Formula; Symmetry; System; Functional; DOS near E_F (about ±0.4 eV) [states/eV per atom]
Pd5Sn7; I4mm; As substituting for Sn (site 2 of 3), 1 in 21; r2SCAN; 0.368